{"compound": "Cu₂CdGeTe₄", "space_group": "#82", "system": "+1.5% biaxial strain in the (110) plane, other dimensions held", "method": "DFT (PBE)", "energy relative to the unstrained cell [meV/atom]": 4.151, "mean in-plane stress, positive in tension [GPa]": 1.448}
{"compound": "iridium(III) selenide", "space_group": "#60", "system": "+1.5% biaxial strain in the (001) plane", "method": "SevenNet-0 (machine-learned potential)", "energy relative to the unstrained cell [meV/atom]": 3.773, "mean in-plane stress, positive in tension [GPa]": 2.111}
{"compound": "Sc₂GaAlS₆", "space_group": "#146", "system": "-1% uniaxial strain along [0001]", "method": "PET-OMAD-S+D3(BJ) (machine-learned potential)", "energy relative to the unstrained cell [meV/atom]": 0.439, "uniaxial stress, positive in tension [GPa]": -0.770}
{"compound": "cadmium(II) chloride", "space_group": "#166", "system": "+4.5% shear strain between [1-100] and [0001]", "method": "r²SCAN+D3(BJ)", "energy relative to the unstrained cell [meV/atom]": 1.030, "shear stress [GPa]": 0.273}
{"compound": "ScInGa2O6", "space_group": "R3", "system": "-1% uniaxial strain along [1-100]", "method": "SevenNet-0 (machine-learned potential)", "energy relative to the unstrained cell [meV/atom]": 0.678, "uniaxial stress, positive in tension [GPa]": -1.925}
{"compound": "CaSO4", "space_group": "F-43m", "system": "-0.5% uniaxial strain along [001]", "method": "MACE-MPA-0+D3(BJ) (machine-learned potential)", "energy relative to the unstrained cell [meV/atom]": 0.013, "uniaxial stress, positive in tension [GPa]": -0.035}
{"compound": "RbPb₂PBr₂", "space_group": "#187", "system": "-2% biaxial strain in the (0001) plane", "method": "DFT (PBE)", "energy relative to the unstrained cell [meV/atom]": 4.248, "mean in-plane stress, positive in tension [GPa]": -1.010}
{"compound": "ordered Ga₀.₅Al₀.₅P", "space_group": "#115", "system": "-1.2% biaxial strain in the (110) plane", "method": "PW91", "energy relative to the unstrained cell [meV/atom]": 2.537, "mean in-plane stress, positive in tension [GPa]": -1.642}
{"compound": "Sn₇Ge₃Si₂", "space_group": "#156", "system": "-2.4% uniaxial strain along [1-100], other dimensions held", "method": "GFN1-xTB (tight binding)", "energy relative to the unstrained cell [meV/atom]": 4.404, "uniaxial stress, positive in tension [GPa]": -1.983}
{"compound": "ZnHgSeTe", "space_group": "Pmm2", "system": "+3% biaxial strain in the (001) plane", "method": "Stillinger-Weber (force field)", "energy relative to the unstrained cell [meV/atom]": 9.339, "mean in-plane stress, positive in tension [GPa]": 1.757}
{"compound": "antimony(III) sulfide", "space_group": "#166", "system": "-1.2% biaxial strain in the (0001) plane", "method": "r²SCAN+D3(BJ)", "energy relative to the unstrained cell [meV/atom]": 2.628, "mean in-plane stress, positive in tension [GPa]": -1.446}
{"compound": "cadmoselite (cadmium selenide)", "system": "+1.5% biaxial strain in the (0001) plane", "method": "SevenNet-0+D3(BJ) (machine-learned potential)", "energy relative to the unstrained cell [meV/atom]": 2.861, "mean in-plane stress, positive in tension [GPa]": 1.045}
{"compound": "In₂GaAlO₆", "space_group": "#8", "system": "+1.2% uniaxial strain along [100]", "method": "MACE-MPA-0 (machine-learned potential)", "energy relative to the unstrained cell [meV/atom]": 0.500, "uniaxial stress, positive in tension [GPa]": 1.106}
{"compound": "AlCNi₃", "space_group": "#221", "system": "-1.5% biaxial strain in the (001) plane", "method": "MACE-MPA-0 (machine-learned potential)", "energy relative to the unstrained cell [meV/atom]": 5.788, "mean in-plane stress, positive in tension [GPa]": -5.958}
{"compound": "ordered Sn₀.₈₇₅Si₀.₁₂₅", "space_group": "#156", "system": "+1.5% biaxial strain in the (10-10) plane, other dimensions held", "method": "PET-OMAD-S (machine-learned potential)", "energy relative to the unstrained cell [meV/atom]": 4.566, "mean in-plane stress, positive in tension [GPa]": 1.427}
{"compound": "Sn2GeSi", "space_group": "P-4m2", "system": "-1% biaxial strain in the (001) plane", "method": "PBE+D3", "energy relative to the unstrained cell [meV/atom]": 1.594, "mean in-plane stress, positive in tension [GPa]": -0.920}
{"compound": "Zn2SnGeO6", "space_group": "R3", "system": "+0.75% biaxial strain in the (10-10) plane", "method": "rigid-ion Morse (force field)", "energy relative to the unstrained cell [meV/atom]": 1.413, "mean in-plane stress, positive in tension [GPa]": 2.920}
{"compound": "MgZnTe2", "space_group": "P3m1", "system": "+4.5% biaxial strain in the (11-20) plane, other dimensions held", "method": "revPBE", "energy relative to the unstrained cell [meV/atom]": 32.97, "mean in-plane stress, positive in tension [GPa]": 3.222}
{"compound": "AgBiGe₂P₄", "space_group": "#82", "system": "+2% biaxial strain in the (001) plane", "method": "SevenNet-0 (machine-learned potential)", "energy relative to the unstrained cell [meV/atom]": 3.711, "mean in-plane stress, positive in tension [GPa]": 1.270}
{"compound": "Sr₂TiNbO₆", "space_group": "#123", "system": "+0.75% shear strain between [110] and [001]", "method": "CHGNet 0.3.0 (machine-learned potential)", "energy relative to the unstrained cell [meV/atom]": 0.099, "shear stress [GPa]": 0.341}
{"compound": "W3MoGeSi7", "space_group": "Cm", "system": "+2.4% biaxial strain in the (001) plane", "method": "SevenNet-l3i5 (machine-learned potential)", "energy relative to the unstrained cell [meV/atom]": 17.13, "mean in-plane stress, positive in tension [GPa]": 7.852}
{"compound": "ordered Ge₀.₇₅Si₀.₂₅", "space_group": "#156", "system": "-3% biaxial strain in the (0001) plane", "method": "GFN1-xTB (tight binding)", "energy relative to the unstrained cell [meV/atom]": 22.09, "mean in-plane stress, positive in tension [GPa]": -5.217}
{"compound": "tetragonal silicon disulfide", "space_group": "#122", "system": "+1.6% biaxial strain in the (001) plane, other dimensions held", "method": "DFT (PBE)", "energy relative to the unstrained cell [meV/atom]": 1.423, "mean in-plane stress, positive in tension [GPa]": 0.699}
{"compound": "SnGe", "space_group": "R3m", "system": "+3% biaxial strain in the (0001) plane", "method": "MACE-MPA-0 (machine-learned potential)", "energy relative to the unstrained cell [meV/atom]": 11.65, "mean in-plane stress, positive in tension [GPa]": 2.018}